Calculated properties

At the HSE level, P on C's site in 4H-SiC in P63mc (on the 2a site with 4 Si neighbours at a mean 1.89 Å) (remark: a further charge may be stable; this method missed its lab check) shows a highest stable charge of 1 e and a lowest stable charge of 0.00 e.